Relaxed structures from a DFT study of these cases:
- an O vacancy with added N near the interface of amorphous HfO2 on amorphous SiO2
- an O vacancy near the interface of amorphous HfO2 on amorphous SiO2

They can include metastable forms and reference structures, such as a clean host or a free molecule. Learned potentials proposed many of the starting structures, and made any amorphous part.

A periodic cell (Hf40NO149Si35, charge +3), relaxed in HSE06:
225
Lattice="11 0 0 0 11 0 0 0 24.3671" pbc="T T T"
Hf 8.016 7.315 0.11
Si 7.991 2.304 0.206
O 6.997 3.605 0.17
Hf 3.26 10.667 0.238
O 0.763 8.573 0.479
O 1.166 3.227 0.599
O 7.04 1.156 0.935
Hf 4.322 7.524 0.912
O 9.315 2.746 1.08
Hf 10.589 4.605 1.108
O 1.549 0.157 1.343
O 8.728 5.704 1.338
O 6.234 8.009 1.28
Hf 10.785 10.171 1.258
O 9.011 8.607 1.456
Hf 7.283 10 1.514
O 3.941 0.782 1.876
O 3.405 9.18 1.876
O 9.097 0.082 1.996
Hf 2.208 2.028 2.067
O 0.601 5.81 2.369
O 4.17 3.25 2.459
O 3.384 6.613 2.485
Hf 5.663 1.84 2.574
O 7.381 2.887 2.923
O 5.821 10.715 2.893
Hf 7.82 4.856 2.973
O 0.213 8.98 2.991
O 0.244 1.546 3.067
Hf 9.287 1.839 3.085
O 9.769 4.093 3.224
Hf 1.632 7.512 3.281
O 5.878 5.419 3.44
O 7.632 9.209 3.41
O 1.712 3.514 3.48
Hf 9.352 8.229 3.5
Hf 3.68 10.367 3.491
Hf 3.892 4.918 3.585
O 2.586 0.969 3.937
O 8.224 6.588 4.063
O 8.273 0.576 4.413
Hf 0.341 4.876 4.367
O 10.866 6.975 4.538
O 2.761 8.679 4.504
O 5.525 1.588 4.574
O 2.155 5.894 4.661
Hf 6.647 10.202 4.848
Hf 1.159 1.927 5.003
O 10 2.363 5.24
O 7.473 4.378 5.249
O 4.647 10.188 5.218
O 3.942 3.866 5.344
Hf 6.541 6.296 5.337
O 6.146 8.25 5.409
O 9.389 8.951 5.473
O 4.51 6.298 5.566
O 0.356 0.15 5.845
O 1.27 3.768 5.954
Hf 9.285 0.314 6.106
O 10.123 5.151 6.114
Hf 4.149 8.366 6.148
Hf 4.589 2.139 6.196
Hf 8.813 3.633 6.42
Hf 9.909 7.204 6.377
O 2.598 1.566 6.551
Hf 2.787 5.147 6.572
O 7.398 10.616 6.709
O 7.945 6.582 6.938
O 8.483 1.802 7.199
O 0.565 7.924 7.219
O 2.874 9.758 7.304
Hf 0.918 9.932 7.337
O 5.014 0.572 7.499
O 6.044 2.883 7.497
O 3.183 6.988 7.512
O 5.129 8.732 7.947
O 9.897 10.394 7.933
O 3.48 3.701 7.952
O 1.297 5.382 8.137
Hf 6.869 0.925 8.209
O 5.658 5.766 8.346
Hf 2.125 2.128 8.415
O 8.806 4.17 8.489
O 0.155 2.818 8.709
O 1.131 0.337 8.815
Hf 7.711 6.054 8.885
Hf 4.128 10.352 8.922
Hf 1.833 7.269 9
Hf 5.199 3.905 9.116
O 9.724 6.593 9.093
Hf 10.745 4.765 9.287
Hf 4.899 7.417 9.423
O 3.58 1.375 9.486
O 0.554 8.831 9.598
O 6.215 10.472 9.583
Hf 10.252 -0.001 9.737
O 8.59 1.172 9.663
O 3.231 8.645 9.661
O 6.993 7.655 9.775
O 6.133 2.237 10.006
N 0.772 2.783 10.053
O 6.897 4.647 10.184
O 3.386 6.17 10.152
Hf 8.066 3.025 10.384
O 0.861 6.044 10.595
O 9.222 9.463 10.674
O 0.035 1.879 10.832
O 3.961 3.763 10.817
Hf 10.37 7.719 10.84
O 9.689 4.118 10.989
Hf 7.165 9.386 10.981
O 5.194 8.455 11.289
O 4.002 10.73 11.274
Hf 4.314 1.784 11.43
Hf 2.594 5.076 11.607
O 8.867 6.791 11.828
O 7.425 10.938 12.149
Si 4.231 9.421 12.197
O 2.645 2.221 12.411
O 8.317 2.373 12.391
O 0.359 7.843 12.506
Hf 10.317 3.007 12.603
O 5.742 1.867 12.792
O 2.959 8.749 12.931
Si 7.204 1.252 13.021
O 7.225 8.292 12.996
O 3.444 5.938 13.098
O 0.839 4.357 13.161
Si 8.361 7.143 13.295
O 5.215 9.856 13.442
O 0.321 1.688 13.602
Si 1.927 1.56 13.711
O 2.283 0.007 13.771
O 7.749 5.885 14.106
Si 0.045 7.768 14.073
O 9.441 7.889 14.241
Si 6.155 8.777 14.183
O 9.665 4.189 14.345
Si 2.337 9.492 14.259
Si 4.333 6.131 14.447
O 5.354 7.406 14.441
O 7.579 1.001 14.56
O 5.088 4.707 14.613
Si 0.265 4.785 14.663
O 0.894 8.952 14.733
O 0.44 6.357 14.766
O 2.576 2.302 14.972
Si 8.334 4.835 15.189
O 7.087 9.486 15.29
O 3.31 9.327 15.518
O 7.185 3.849 15.743
O 3.467 6.338 15.8
Si 7.743 10.928 15.762
Si 5.553 3.938 15.971
O 0.659 4.05 16.007
O 4.871 2.483 16.18
O 9.293 10.978 16.234
Si 3.319 2.046 16.387
O 9.117 5.523 16.393
O 3.039 0.543 16.861
O 0.313 1.544 16.885
Si 3.367 9.979 16.997
O 6.941 0.353 17.08
O 5.037 4.823 17.234
Si 0.91 3.021 17.255
Si 4.178 6.213 17.267
O 2.514 2.977 17.444
Si 10.04 0.719 17.483
O 5.281 7.362 17.518
O 4.856 9.92 17.499
Si 8.939 5.773 17.991
O 2.465 9.112 18.005
O 7.617 6.599 18.195
Si 6.193 10.421 18.157
O 9.169 1.857 18.266
O 3.054 6.48 18.39
O 10.218 6.595 18.48
O 0.184 3.499 18.614
Si 6.439 7.552 18.631
O 6.99 9.07 18.559
O 10.398 10.61 18.601
O 8.729 4.378 18.752
Si 9.678 3.14 19.123
Si 2.61 7.901 19.08
O 5.937 0.286 19.474
O 1.194 7.69 19.751
Si 10.667 7.266 19.874
O 5.936 7.115 20.106
Si 9.875 10.214 20.088
O 3.661 8.334 20.246
O 9.823 8.607 20.21
O 8.408 10.81 20.384
Si 6.982 0.499 20.672
O 9.603 2.899 20.727
O 7.136 2.085 20.852
O 10.453 6.162 21.05
Si 4.735 7.492 21.125
O 10.903 10.866 21.159
Si 8.293 2.838 21.674
O 3.966 6.194 21.712
O 6.326 10.875 21.995
O 7.758 4.295 22.109
O 5.408 8.401 22.308
O 1.028 7.457 22.539
Si 0.414 0.272 22.617
O 0.964 1.81 22.627
Si 10.662 6.53 22.614
O 2.565 4.042 22.798
O 5.158 4.13 22.761
Si 3.843 5.074 22.892
Si 6.108 9.681 23.016
O 1.718 10.221 22.96
O 8.509 2.003 23.067
O 9.405 7.37 23.135
Si 6.629 4.559 23.245
Si 1.928 2.752 23.54
Si 1.595 8.594 23.487
O 10.825 5.301 23.666
O 6.681 6.086 23.692
O 7.478 9.302 23.819
O 10.415 10.928 23.811
O 3.172 8.543 23.857
O 3.013 1.735 24.2
O 3.862 5.865 24.296
O 5.206 10.238 24.256

A periodic cell (Hf40NO149Si35, charge +3), relaxed in HSE06:
225
Lattice="11 0 0 0 11 0 0 0 24.3671" pbc="T T T"
Hf 8.014 7.34 0.092
Si 8.007 2.316 0.202
O 7.022 3.625 0.177
Hf 3.248 10.677 0.257
O 0.777 8.574 0.485
O 1.157 3.261 0.591
O 7.056 1.169 0.929
Hf 4.321 7.533 0.92
O 9.328 2.773 1.075
Hf 10.588 4.649 1.123
O 8.723 5.722 1.304
O 6.232 8.029 1.261
Hf 10.782 10.163 1.252
O 1.536 0.17 1.385
O 9.018 8.629 1.445
Hf 7.305 10.029 1.509
O 3.935 0.796 1.88
O 3.405 9.196 1.9
O 9.127 0.119 2.001
Hf 2.219 2.078 2.053
O 4.17 3.251 2.411
O 0.554 5.901 2.392
O 3.365 6.633 2.488
Hf 5.668 1.856 2.568
O 7.393 2.889 2.913
Hf 7.78 4.872 2.924
O 5.829 10.741 2.886
O 0.2 8.999 3.003
O 0.276 1.686 3.061
Hf 9.296 1.882 3.078
O 9.758 4.147 3.227
Hf 1.647 7.562 3.292
O 1.79 3.647 3.421
O 5.829 5.403 3.405
O 7.644 9.232 3.39
Hf 9.349 8.225 3.513
Hf 3.669 10.418 3.5
Hf 3.804 4.889 3.555
O 2.614 1.058 3.972
O 8.179 6.597 3.987
O 8.267 0.601 4.401
Hf 0.309 4.975 4.386
O 2.732 8.755 4.535
O 5.507 1.635 4.565
O 10.842 7.024 4.62
O 2.145 5.971 4.666
Hf 6.656 10.213 4.829
Hf 1.147 2.028 4.979
O 9.968 2.405 5.226
O 7.449 4.403 5.204
O 4.66 10.234 5.208
O 3.917 3.89 5.346
Hf 6.511 6.31 5.277
O 6.129 8.274 5.364
O 9.321 8.943 5.474
O 4.496 6.335 5.601
O 0.312 0.222 5.702
O 1.257 3.861 5.876
Hf 9.253 0.365 6.099
Hf 4.533 2.143 6.179
O 10.083 5.205 6.187
Hf 4.168 8.41 6.157
Hf 8.78 3.66 6.381
Hf 9.881 7.278 6.482
O 2.508 1.602 6.609
Hf 2.801 5.216 6.581
O 7.385 10.637 6.701
O 7.859 6.6 6.905
O 8.44 1.837 7.2
O 0.582 8.095 7.238
Hf 0.999 10.07 7.151
O 2.928 9.825 7.255
O 4.992 0.597 7.49
O 5.972 2.9 7.477
O 3.238 7.048 7.582
O 9.932 10.296 7.814
O 5.14 8.779 7.945
O 3.396 3.753 7.999
O 1.24 5.6 7.956
Hf 6.84 0.937 8.202
O 8.744 4.188 8.431
O 5.575 5.739 8.391
Hf 2.046 2.136 8.475
O 0.311 3.009 8.548
O 1.094 0.304 8.778
Hf 7.625 6.05 8.854
O 9.651 6.669 8.936
Hf 4.123 10.399 8.93
Hf 10.712 4.789 9.014
Hf 1.768 7.359 8.983
Hf 5.162 3.866 9.13
Hf 4.816 7.433 9.378
O 3.595 1.415 9.529
O 3.166 8.735 9.624
O 6.188 10.491 9.58
O 8.675 1.097 9.652
Hf 10.238 10.7 9.667
O 6.905 7.63 9.771
O 0.453 8.835 9.765
O 6.156 2.21 9.979
O 6.912 4.594 10.157
O 3.279 6.277 10.208
Hf 8.125 2.977 10.319
O 0.768 5.971 10.451
O 9.102 9.275 10.646
O 9.87 3.937 10.805
Hf 10.3 7.548 10.849
N 0.874 2.257 10.93
O 3.89 3.798 10.871
Hf 7.084 9.363 10.982
O 0.001 1.393 11.101
O 5.119 8.447 11.272
O 4.008 10.75 11.323
Hf 4.323 1.788 11.459
Hf 2.575 5.166 11.663
O 8.798 6.598 11.8
O 7.45 10.911 12.14
Si 4.201 9.416 12.215
O 8.356 2.383 12.331
O 2.635 2.11 12.452
O 0.371 7.572 12.492
Hf 10.407 3.007 12.567
O 5.789 1.86 12.777
O 2.909 8.764 12.927
Si 7.265 1.255 12.981
O 7.191 8.2 12.958
O 0.902 4.42 13.169
O 3.497 5.956 13.152
Si 8.307 7.027 13.255
O 5.214 9.801 13.453
O 0.356 1.794 13.746
Si 1.944 1.55 13.814
O 2.207 10.988 13.868
O 7.714 5.798 14.113
Si 0.021 7.659 14.053
O 9.413 7.787 14.156
Si 6.186 8.742 14.182
O 9.708 4.179 14.325
Si 2.269 9.457 14.272
O 7.657 1.007 14.521
Si 4.373 6.108 14.513
O 5.393 7.386 14.529
O 5.115 4.675 14.675
Si 0.3 4.759 14.685
O 0.805 8.914 14.653
O 0.441 6.329 14.872
O 2.7 2.293 15.006
Si 8.364 4.785 15.192
O 7.168 9.48 15.223
O 3.223 9.258 15.535
Si 7.821 10.92 15.71
O 7.23 3.801 15.782
O 3.495 6.299 15.861
Si 5.603 3.909 16.029
O 0.702 3.994 16.012
O 9.369 10.963 16.192
O 4.941 2.45 16.266
Si 3.387 2.018 16.447
O 9.134 5.504 16.387
O 3.087 0.511 16.894
O 0.38 1.503 16.908
O 7.032 0.323 17.044
Si 3.411 9.941 16.987
Si 0.955 2.987 17.276
O 5.087 4.8 17.291
Si 4.204 6.175 17.327
O 4.949 9.89 17.334
Si 10.083 0.692 17.468
O 2.558 2.949 17.483
O 5.287 7.338 17.585
Si 8.964 5.752 17.987
O 2.564 9.099 18.055
Si 6.241 10.393 18.09
O 9.206 1.835 18.237
O 7.64 6.572 18.213
O 3.076 6.441 18.448
O 10.242 6.577 18.479
O 7.019 9.05 18.548
O 0.214 3.471 18.625
O 10.411 10.58 18.592
O 8.759 4.353 18.739
Si 6.473 7.534 18.664
Si 9.7 3.112 19.113
Si 2.649 7.877 19.119
O 5.947 0.265 19.399
O 1.209 7.698 19.749
Si 10.685 7.258 19.871
Si 9.879 10.2 20.08
O 5.991 7.125 20.154
O 9.83 8.594 20.206
O 3.689 8.311 20.29
O 8.409 10.797 20.36
Si 6.97 0.473 20.623
O 9.596 2.864 20.715
O 7.125 2.056 20.833
O 10.471 6.161 21.053
Si 4.771 7.476 21.162
O 10.9 10.86 21.155
Si 8.28 2.813 21.656
O 3.999 6.17 21.724
O 6.296 10.836 21.93
O 7.746 4.273 22.085
O 5.415 8.377 22.364
O 1.034 7.478 22.532
Si 0.412 0.277 22.612
O 0.956 1.817 22.621
Si 10.667 6.551 22.614
O 2.569 4.045 22.798
O 5.163 4.11 22.794
Si 3.856 5.063 22.911
Si 6.098 9.697 23.015
O 1.72 10.233 22.967
O 8.502 1.997 23.06
O 9.409 7.398 23.12
Si 6.641 4.558 23.239
Si 1.911 2.765 23.538
Si 1.603 8.604 23.489
O 10.834 5.336 23.678
O 6.702 6.09 23.663
O 7.475 9.343 23.819
O 10.416 10.93 23.806
O 3.177 8.554 23.871
O 2.986 1.747 24.216
O 5.189 10.287 24.232
O 3.871 5.866 24.309

A periodic cell (Hf40NO149Si35, charge +2, net moment 1 μB), relaxed in HSE06:
225
Lattice="11 0 0 0 11 0 0 0 24.3671" pbc="T T T"
O 7.021 3.629 0.137
Hf 8.011 7.34 0.113
Si 8.012 2.328 0.193
Hf 3.261 10.682 0.26
O 0.779 8.588 0.485
O 1.169 3.264 0.6
O 7.055 1.18 0.916
Hf 4.316 7.534 0.939
O 9.324 2.774 1.08
Hf 10.578 4.634 1.124
O 1.532 0.186 1.347
O 8.712 5.73 1.335
O 6.229 8.022 1.273
Hf 10.783 10.182 1.252
O 9.013 8.639 1.452
Hf 7.301 10.04 1.517
O 3.937 0.801 1.885
O 3.418 9.214 1.884
O 9.114 0.119 1.993
Hf 2.211 2.062 2.072
O 4.164 3.264 2.439
O 0.582 5.851 2.38
O 3.354 6.638 2.497
Hf 5.661 1.866 2.58
O 7.379 2.912 2.907
O 5.828 10.75 2.891
Hf 7.791 4.888 2.975
O 0.204 9.01 2.993
O 0.255 1.635 3.069
Hf 9.289 1.881 3.098
O 9.757 4.134 3.219
Hf 1.62 7.546 3.31
O 5.84 5.436 3.432
O 7.631 9.24 3.401
O 1.763 3.586 3.477
Hf 9.344 8.25 3.508
Hf 3.675 10.403 3.51
Hf 3.829 4.912 3.584
O 2.57 0.999 3.933
O 8.196 6.619 4.039
O 8.273 0.609 4.405
Hf 0.322 4.923 4.382
O 2.752 8.725 4.512
O 5.505 1.635 4.572
O 10.858 7.018 4.556
O 2.139 5.935 4.684
Hf 6.648 10.232 4.848
Hf 1.159 1.977 5.011
O 9.996 2.424 5.237
O 7.448 4.41 5.228
O 4.646 10.227 5.231
O 3.938 3.914 5.347
Hf 6.506 6.328 5.322
O 6.131 8.285 5.398
O 9.349 8.959 5.468
O 4.492 6.348 5.601
O 0.351 0.207 5.822
O 1.25 3.815 5.958
Hf 9.276 0.363 6.129
O 10.087 5.205 6.079
Hf 4.601 2.2 6.221
Hf 4.135 8.405 6.174
Hf 8.79 3.687 6.421
Hf 9.884 7.246 6.409
O 2.612 1.634 6.534
Hf 2.773 5.182 6.613
O 7.37 10.668 6.701
O 7.906 6.596 6.923
O 8.473 1.856 7.186
O 0.538 8.005 7.229
O 2.846 9.797 7.348
Hf 0.865 10.012 7.354
O 4.979 0.62 7.525
O 6.067 2.912 7.522
O 3.167 7.028 7.535
O 3.512 3.716 7.941
O 9.877 10.434 7.884
O 5.114 8.722 7.966
O 1.204 5.512 8.078
Hf 6.863 0.963 8.224
Hf 2.178 2.075 8.446
O 5.627 5.754 8.372
O 8.857 4.222 8.473
O 1.052 0.432 8.813
Hf 7.672 6.065 8.875
Hf 4.149 10.344 8.948
O 0.409 3.003 8.993
Hf 1.776 7.363 8.989
O 9.658 6.695 9.083
Hf 5.194 3.896 9.176
Hf 10.721 4.918 9.345
Hf 4.833 7.383 9.439
O 3.586 1.336 9.548
O 8.533 1.187 9.608
O 0.496 8.946 9.617
O 6.193 10.468 9.574
O 3.203 8.659 9.69
O 6.928 7.623 9.807
Hf 10.209 10.973 9.843
N 1.335 3.449 9.911
O 6.121 2.227 10.035
O 3.313 6.133 10.113
O 6.934 4.63 10.174
Hf 8.091 2.998 10.414
O 0.799 6.233 10.595
O 9.097 9.425 10.652
O 4.002 3.75 10.899
Hf 10.341 7.797 10.881
O 9.809 3.949 10.964
Hf 7.087 9.368 10.995
O 10.675 1.236 11.285
O 5.141 8.397 11.318
O 4.008 10.693 11.33
Hf 4.29 1.759 11.495
Hf 2.511 5.003 11.564
O 8.941 6.723 11.875
O 7.366 10.926 12.14
Si 4.209 9.377 12.245
O 2.595 2.089 12.443
O 8.241 2.372 12.411
Hf 10.351 2.676 12.547
O 0.295 8.073 12.543
O 5.692 1.826 12.874
Si 7.169 1.23 13.034
O 0.852 4.25 13.002
O 7.247 8.235 12.999
O 2.96 8.705 13.015
O 3.414 5.836 13.075
Si 8.389 7.091 13.323
O 5.231 9.794 13.465
Si 1.95 1.512 13.821
O 0.38 1.805 13.949
O 2.146 10.93 13.851
O 7.757 5.843 14.126
Si 0.042 7.739 14.09
Si 6.165 8.698 14.184
O 9.667 4.114 14.302
O 9.44 7.837 14.309
Si 2.327 9.432 14.347
Si 4.314 6.051 14.412
O 5.348 7.327 14.399
Si 0.27 4.668 14.498
O 7.596 0.931 14.555
O 5.08 4.636 14.63
O 0.445 6.25 14.563
O 0.952 8.789 14.891
O 2.801 2.21 14.981
Si 8.388 4.775 15.167
O 7.091 9.411 15.302
O 3.358 9.372 15.576
O 7.22 3.818 15.749
O 3.47 6.309 15.777
Si 7.742 10.864 15.757
O 0.728 4.013 15.882
Si 5.598 3.922 15.999
O 4.953 2.471 16.325
O 9.286 10.936 16.255
O 9.159 5.468 16.386
Si 3.395 2.035 16.464
O 0.326 1.533 16.87
O 3.075 0.557 16.995
O 6.909 0.303 17.052
Si 3.369 9.984 17.07
Si 0.916 3.031 17.171
O 5.084 4.849 17.236
Si 4.201 6.22 17.234
O 2.514 2.998 17.427
Si 10.056 0.71 17.469
O 5.296 7.38 17.476
O 4.826 9.884 17.651
Si 8.939 5.751 17.966
O 2.421 9.099 18.022
O 7.615 6.585 18.146
Si 6.21 10.404 18.182
O 9.179 1.846 18.252
O 3.087 6.48 18.371
O 0.162 3.543 18.51
O 10.2 6.584 18.489
Si 6.448 7.545 18.6
O 7.024 9.057 18.565
O 10.433 10.617 18.599
O 8.706 4.371 18.754
Si 9.689 3.147 19.083
Si 2.612 7.879 19.076
O 6.002 0.302 19.483
O 1.211 7.612 19.758
Si 10.67 7.247 19.876
O 5.932 7.108 20.073
Si 9.922 10.22 20.087
O 3.658 8.333 20.239
O 9.868 8.615 20.209
O 8.46 10.815 20.404
Si 7.04 0.519 20.68
O 9.656 2.915 20.696
O 7.196 2.105 20.84
O 10.436 6.168 21.07
Si 4.75 7.507 21.109
O 10.958 10.874 21.15
Si 8.351 2.865 21.657
O 3.985 6.22 21.725
O 6.372 10.917 22.006
O 7.798 4.319 22.081
O 5.431 8.444 22.265
O 1.029 7.478 22.54
Si 0.441 0.285 22.618
O 0.981 1.827 22.634
Si 10.656 6.558 22.627
O 5.187 4.15 22.732
O 2.589 4.06 22.806
Si 3.872 5.09 22.897
Si 6.114 9.713 23.007
O 1.742 10.234 22.971
O 8.559 2.039 23.057
O 9.411 7.413 23.145
Si 6.661 4.58 23.21
Si 1.611 8.604 23.494
Si 1.937 2.777 23.551
O 6.709 6.11 23.644
O 10.818 5.332 23.68
O 7.471 9.327 23.828
O 10.425 10.93 23.793
O 3.186 8.54 23.866
O 3.016 1.759 24.217
O 5.193 10.275 24.226
O 3.903 5.866 24.309

A periodic cell (Hf40NO149Si35, charge +1), relaxed in HSE06:
225
Lattice="11 0 0 0 11 0 0 0 24.3671" pbc="T T T"
O 6.987 3.702 0.062
Hf 8.007 7.377 0.088
Si 7.942 2.391 0.16
Hf 3.258 10.784 0.221
O 0.709 8.717 0.439
O 1.127 3.278 0.539
O 6.996 1.286 0.95
Hf 4.303 7.633 0.864
O 9.269 2.832 1.027
Hf 10.575 4.676 1.112
O 6.219 8.046 1.179
Hf 10.76 10.337 1.23
O 1.557 0.27 1.251
O 9.012 8.743 1.356
O 8.695 5.874 1.458
Hf 7.247 10.115 1.456
O 9.031 0.172 1.941
O 3.946 0.912 1.857
O 3.373 9.291 1.883
Hf 2.181 2.117 2.033
O 0.649 5.914 2.257
O 4.212 3.42 2.494
O 3.455 6.739 2.463
Hf 5.649 1.986 2.677
O 0.193 1.574 2.936
O 0.207 9.148 2.912
O 5.808 10.812 2.913
Hf 9.245 1.935 3.042
O 7.369 3.06 2.967
O 9.817 4.173 3.18
Hf 7.891 5.021 3.18
Hf 1.669 7.694 3.21
O 7.54 9.172 3.269
O 1.617 3.554 3.38
Hf 9.347 8.326 3.373
Hf 3.706 10.487 3.495
Hf 4.013 5.106 3.635
O 5.979 5.558 3.634
O 2.535 1.042 3.896
O 8.179 0.644 4.321
Hf 0.411 5.042 4.269
O 8.36 6.714 4.3
O 10.948 7.165 4.374
O 2.746 8.806 4.496
O 5.363 1.711 4.627
O 2.214 6.029 4.584
Hf 6.676 10.144 4.798
Hf 1.127 2.054 4.939
O 9.994 2.386 5.145
O 4.685 10.203 5.214
O 3.93 3.936 5.321
O 9.287 9.143 5.268
O 7.619 4.479 5.428
O 6.168 8.235 5.461
O 0.284 0.247 5.638
O 4.482 6.366 5.575
Hf 6.558 6.283 5.693
O 1.292 3.915 5.791
O 10.18 5.343 5.924
Hf 9.219 0.422 6.021
Hf 9.857 7.357 6.166
Hf 4.167 8.417 6.163
Hf 4.476 2.235 6.327
Hf 9.077 3.704 6.508
Hf 2.787 5.212 6.539
O 2.46 1.636 6.585
O 7.325 10.709 6.651
O 8.095 6.872 7.034
O 8.43 1.898 7.141
O 0.438 8.221 7.084
Hf 0.834 10.247 7.214
O 4.885 0.591 7.539
O 2.72 9.625 7.462
O 5.964 2.871 7.632
O 3.317 6.981 7.593
O 1.21 5.696 7.842
O 9.828 10.441 7.767
O 3.463 3.75 7.925
O 5.095 8.811 7.922
O 5.921 5.816 8.027
Hf 6.821 0.965 8.14
O 0.143 3.116 8.084
O 8.983 4.453 8.373
Hf 1.911 2.274 8.483
Hf 1.695 7.607 8.637
O 0.892 0.532 8.754
Hf 7.875 6.156 8.946
Hf 4.093 10.367 8.99
Hf 5.173 4.143 9.172
Hf 10.938 4.761 9.152
O 9.887 6.674 9.209
Hf 4.886 7.376 9.377
O 3.344 1.272 9.546
O 6.155 10.538 9.561
O 8.35 1.216 9.659
O 3.203 8.503 9.734
O 0.434 9.045 9.677
O 6.914 7.683 9.776
Hf 10.123 10.85 9.769
O 7.028 4.661 10.073
O 4.111 5.69 10.161
O 5.693 2.549 10.34
O 1.145 6.373 10.256
N 1.643 3.483 10.395
Hf 8.011 2.966 10.636
O 9.108 9.308 10.717
O 9.934 3.72 10.821
Hf 10.479 7.681 10.88
O 2.995 3.631 10.981
Hf 7.077 9.41 10.975
O 10.679 0.943 11.28
O 5.14 8.432 11.317
O 4.052 10.702 11.292
Hf 4.065 1.741 11.455
O 8.898 6.601 11.623
Hf 2.288 5.492 11.755
Hf 0.332 2.656 11.884
O 7.223 10.93 12.184
Si 4.233 9.415 12.257
O 2.25 1.677 12.5
O 7.786 2.472 12.469
O 0.714 7.082 12.486
O 7.301 8.174 12.913
O 2.819 9.025 12.925
O 5.342 1.635 12.956
O 1.06 4.381 13.01
Si 6.907 1.235 13.08
Si 8.414 6.964 13.103
O 3.481 6.14 13.176
O 5.233 9.695 13.52
O 9.65 7.665 13.882
Si 1.704 1.388 14.018
O 0.366 2.329 13.991
O 7.783 5.77 13.961
Si 0.202 7.19 14.042
O 1.318 10.841 14.145
Si 6.291 8.658 14.154
Si 2.091 9.442 14.329
O 9.598 4.015 14.469
Si 4.38 6.14 14.517
O 5.52 7.308 14.54
O 7.403 0.944 14.591
Si 0.238 4.194 14.562
O 5.002 4.645 14.657
O 0.359 5.835 14.835
O 1.009 8.36 14.769
O 2.81 1.845 15.059
Si 8.368 4.813 15.15
O 7.273 9.376 15.21
O 3.196 9.57 15.474
Si 7.806 10.86 15.697
O 7.189 3.873 15.751
O 3.582 6.413 15.908
Si 5.586 3.89 15.982
O 0.718 3.777 16.059
O 9.378 10.974 16.102
O 5.019 2.393 16.218
O 8.877 5.761 16.357
Si 3.514 1.901 16.517
O 0.504 1.299 16.969
Si 3.492 9.915 17.012
O 7.072 0.163 17.092
O 3.368 0.491 17.253
Si 1.038 2.821 17.305
O 5.011 4.69 17.278
O 5.027 9.609 17.291
Si 10.114 0.582 17.425
Si 4.283 6.138 17.353
O 2.646 2.882 17.459
O 5.516 7.126 17.642
Si 9.018 5.741 17.962
O 2.572 9.026 17.975
Si 6.269 10.207 18.089
O 9.269 1.726 18.215
O 10.339 6.536 18.43
O 8.949 4.237 18.496
O 3.184 6.447 18.494
O 10.335 10.428 18.535
O 7.102 8.923 18.605
O 0.348 3.25 18.704
O 7.8 6.435 18.7
Si 6.574 7.411 18.815
Si 9.782 3.009 19.066
Si 2.674 7.873 19.105
O 5.905 0.097 19.378
O 1.243 7.675 19.743
Si 10.718 7.221 19.841
Si 9.847 10.145 20.057
O 9.858 8.543 20.222
O 5.949 7.134 20.276
O 3.687 8.404 20.266
O 8.368 10.715 20.37
Si 6.928 0.407 20.582
O 7.091 1.996 20.73
O 9.546 2.843 20.663
O 10.501 6.147 21.044
O 10.859 10.897 21.088
Si 4.699 7.545 21.196
Si 8.21 2.79 21.578
O 3.858 6.271 21.717
O 7.662 4.261 21.936
O 6.227 10.858 21.92
O 5.326 8.427 22.42
Si 0.387 0.344 22.54
O 0.953 1.88 22.537
O 1.008 7.528 22.541
Si 10.642 6.595 22.598
O 5.116 4.22 22.7
O 2.519 4.128 22.779
Si 3.8 5.144 22.888
O 1.691 10.307 22.883
O 8.411 2.02 23.01
Si 6.077 9.729 23.024
Si 6.617 4.618 23.126
O 9.381 7.447 23.079
Si 1.893 2.812 23.487
O 6.758 6.146 23.537
Si 1.55 8.707 23.46
O 10.396 0.047 23.748
O 10.76 5.378 23.667
O 7.473 9.386 23.773
O 3.124 8.666 23.852
O 3.015 1.819 24.117
O 3.868 5.945 24.283
O 5.226 10.32 24.287
